Calculated properties

cubic AlP, zirconium at the aluminum position, defect charge of +1 | r²SCAN + T-matrix (remark: not checked against measurements; the defect's scattering is probably a little low; a charged defect's resonance can depend on the cell's size) | minimum resonant phonon-scattering frequency, sharp or broad, from the phase shifts δ(ω) 2.6 THz
a-SnO₂, one triplet O2 molecule, at one cell's bottleneck, in a ring of 5 Sn and 5 O atoms, centred 1.64 Å from the nearest atom of the undisturbed glass, closest contact O to O 2.04 Å | PBE0-D3(BJ) on r²SCAN+rVV10 geometries (remark: not checked against measurements; a learned potential made the glass; the search can miss sites where the gas takes an electron or reacts; the gas is partly an ion, which semilocal DFT favours; some of the gas's spin passes to the glass; a lower path may be missing) | activation energy of permeability (peak of the lowest-barrier path across the glass, gas-phase reference) 4.29 eV | E_TS − E_min for diffusion (TS: highest point of the easiest path through the glass, min: lowest-energy site) 3.04 eV